crystal  system  method  distance from Mg to As (the 4 nearest As) [Å]  stretching force constant between Mg and As (the 4 nearest As) [eV/Å²]  distance from Mg to In (the 6 nearest In) [Å]  stretching force constant between Mg and In (the 6 nearest In) [eV/Å²]
zinc-blende InAs  Mg at an interstitial site, in the q = +2 charge state  HSE06 hybrid DFT  2.64  2.7  3.18  1.5